## non-crystalline InGaZnO₄ formed by cooling at 3 kelvin per picosecond, Ga atom (bonded to 4 O; 3.03 Å from the defect) at an O vacancy holding one H (charge +1; as H on metal; the missing O was bonded to 2 Ga and 1 Zn; nearest metals Ga at 1.8 Å, Ga at 2.0 Å, Zn at 2.7 Å, Zn at 2.9 Å and Zn at 3.2 Å)
HSE06 on r²SCAN geometries results
remark: such values missed their lab check; a learned potential made the glass
⁷¹Ga quadrupole coupling constant (C_Q): -20.7 MHz